First-principles data

Mo(NMe2)4 adsorbed on amorphous SiO2 with 4.1 F per nm², adsorbed as the whole molecule, 0.69 per square nanometre by RPBE-D3//r2SCAN+rVV10 (remark: not checked against measurements; one small patch, and a learned potential made the glass; the surface is metastable, as it has a lower form; at best metastable, as a reacted form is lower in r2SCAN+rVV10) => electronic adsorption energy ΔE_ads, exothermic negative -0.52 eV
atomic I adsorbed on Si-terminated CoSi2(111) by optB88-vdW//rev-vdW-DF2 (remark: the same calculation in rev-vdW-DF2 missed its lab check) => adsorbate binding energy (negative = attractive) -2.46 eV, ΔE_form (ref. HI(g) and H2(g)) -1.38 eV
BCl3 adsorbed on H-terminated Si(111), with one H on each top Si atom, adsorbed as the whole molecule, 0.87 per square nanometre by ωB97M-V//r2SCAN+rVV10 (remark: not checked against measurements) => electronic adsorption energy ΔE_ads, exothermic negative -0.31 eV
HfCp2Me2 adsorbed on Ru(0001), with a quarter layer of O in hcp hollows (2×2), adsorbed as the whole molecule, 0.99 per square nanometre by rev-vdW-DF2 (remark: not checked against measurements; at best metastable, as a reacted form is lower in r2SCAN+rVV10) => electronic adsorption energy ΔE_ads, exothermic negative -1.51 eV
MeNCH2 adsorbed on hydroxylated α-Al2O3(0001), with 15.3 bridging OH per nm², adsorbed as the whole molecule, 0.73 per square nanometre by r2SCAN+rVV10 (remark: not checked against measurements) => electronic adsorption energy ΔE_ads, exothermic negative -0.51 eV
atomic H adsorbed on bare rutile TiO2(110), coverage of 0.87 nm⁻² by HSE06-D3//r2SCAN+rVV10 (remark: not checked against measurements; a self-trapped state could be lower; the gap nearly closes, so it's sensitive to the cell and method; depends on the slab's thickness) => electronic adsorption energy ΔE_ads, exothermic negative -2.39 eV, ΔE_ads relative to ½ H2(g) -0.13 eV
PH3 adsorbed on the hydroxylated monoclinic HfO2 (-111) surface (2.3 terminal OH/nm² and 2.3 bridging OH/nm²), adsorbed as the whole molecule, 0.76 per square nanometre by HSE06-D3//r2SCAN+rVV10 (remark: not checked against measurements) => electronic adsorption energy ΔE_ads, exothermic negative -0.87 eV
NO adsorbed on Mo(321) by optB88-vdW//rev-vdW-DF2 (remark: the same calculation in rev-vdW-DF2 missed its lab check; some starts fell apart, so it may be short-lived) => adsorbate binding energy (negative = attractive) -3.57 eV, formation energy referenced to gas-phase NH3, H2O and H2 0.52 eV
SiCl4 on clean β-Si3N4(0001), adsorbed as the whole molecule, 0.67 per square nanometre by RPA@PBEsol//r2SCAN+rVV10 (remark: not checked against measurements; the surface is metastable, as it has a lower form; at best metastable, as a reacted form is lower in r2SCAN+rVV10) => electronic adsorption energy ΔE_ads, exothermic negative -2.51 eV